First-principles data

According to r2SCAN, Cu3InO6 (P2/m, monoclinic) has a formation energy per atom of -0.81 eV/atom.
At the r2SCAN level, SrMo2O5 (Cccm, orthorhombic) shows a magnetic moment of 0.00 μB/atom.